DFT results

GGA-PBE gives PdNi$_3$ (space group P4/mmm, #123) (-1.2% [110] uniaxial strain) a volume of 12.1 Å^3/atom.
r²SCAN gives CdPb3Cu2O6 (space group P4mm) (remark: doubtful) a largest local magnetic moment (spin contribution) of 0.241 μB.
revPBE predicts that Na$_2$Cd$_3$Te$_4$ (space group P$\bar{4}$3m, #215) has an electron band mass of 0.11 mₑ.
PBE+U gives RbNiSnO$_4$ (space group Pnma, #62) a total magnetic moment per atom of 0.00 μ_B/atom.
GW (G₀W₀@PBEsol) predicts that ScInN2 (space group P4/mmm) (-1% uniaxial strain along [100]) has a computed band gap of 1.10 eV.
vdW-DF-cx predicts that MgGeO$_2$ (space group P4mm, #99) has an electron band mass of 0.82 mₑ.
GGA-PBEsol gives MgSiO3 (space group C2/m) (+3% biaxial strain in the (001) plane) a length of lattice vector a of 12.90 Å, a b lattice parameter of 2.989 Å, a length of lattice vector c of 5.546 Å, a ρ$_{calc}$ of 3.166 g/cm³, an average nearest-neighbor distance of 1.714 Å and a minimum distance from Mg to its nearest neighbors of 1.991 Å. In experiments on unstrained MgSiO3 (phase not stated), the density is 3.19 g/cm³ (monoclinic).
GGA-PBEsol predicts that Mg$_3$Hg$_5$O$_8$ (space group Pm, #6) (remark: doubtful: it includes the strain energy of another functional's geometry) has a formation enthalpy of -1.14 eV per atom.
GGA-PBEsol predicts that Li$_2$TaNbO$_6$ (space group R$\bar{3}$, #148) (+1.5% [11$\bar{2}$0] uniaxial strain) has a computed band gap of 2.80 eV.
PBE0@PBE gives tetragonal ZnF$_2$ (+2.4% (001) biaxial strain, out-of-plane dimension fixed) a computed lowest direct band-gap energy E$_{dir}$ of 6.875 eV. When unstrained ZnF2 (P42/mnm) is measured, the band gap is 7.0 eV.
PET-MAD-S 1.6 (machine-learned potential) predicts that InGaAl2P4 (space group Cm) has a volume of 21.6 Å^3/atom.
LDA gives Cu$_2$FCl (space group P4/mmm, #123) a computed band gap of 0.00 eV.
GGA-PBEsol predicts that Ru$_2$CoNiSi$_8$ (space group Cm, #8) has a minimum distance from Si to its nearest neighbors of 2.255 Å and a largest Si–ligand distance in the first coordination shell of 2.823 Å.
WC gives hcp Rh a near-Fermi-level density of states (DOS, window half-width ≈ 0.2 eV) of 1.651 states/eV per atom.
MACE-MPA-0 (machine-learned potential) gives NiFe5Pt2 (space group Cmmm) (remark: without LO-TO splitting) a highest-frequency Γ mode without LO–TO splitting of 217 cm^-1.
GGA-PBEsol gives Ru$_3$Rh$_2$Al$_5$ (space group P4/mmm, #123) ((100) in-plane biaxial strain of -2%) an E(ε) − E(0) of 12.53 meV atom⁻¹ and a direction-averaged in-plane stress σ$_{ip}$ (positive for tension) of -7.773 GPa.